| compound | symmetry | case | method | result | experimental value |
|---|---|---|---|---|---|
| SnGe₄C | I4̄m2, tetragonal | (100) slab, 3.8 Å film with H-terminated surfaces | DFT (PBEsol) | E_vac − E_VBM 3.99 eV | - |
| Al3N2As | P3m1 | neutral Al vacancy (site 6 of 6), 36-atom cell | DFT (PBEsol) | D(E) averaged from about 0.4 eV below to about 0.4 eV above EF 0.122 states/eV per atom | - |
| BaScSi | P4/nmm, tetragonal | (101) slab, 8.0 Å slab | DFT (PBEsol) | work function φ 3.55 eV | - |
| FeCo₃Ni₃ | P6₃/m, hexagonal | (0001) slab, 10.0 Å slab | DFT (r2SCAN) | largest on-site spin moment 3.149 μB | - |
| AgSbS₂ | Pnma, orthorhombic | - | DFT (PBEsol) | calculated largest spacing between adjacent energy levels near the Fermi level 1.230 eV; calculated HOMO-LUMO gap 1.230 eV | AgSbS2 (phase not stated): band gap 1.72 eV |
| Sc3Ir2In3 | - | (10-10) film, about 13 Å thick (on the ordered crystal's own axes) | DFT (r2SCAN) | D(E) averaged from about 0.2 eV below to about 0.2 eV above EF 0.614 states/eV per atom | - |
| Ca2MnTaO6 | P21/m | - | DFT (PBEsol) | net spin moment 0.40 μB per atom | - |
| ScHfCuGa | F-43m | - | DFT (PBEsol) | bulk elastic modulus 115 GPa | - |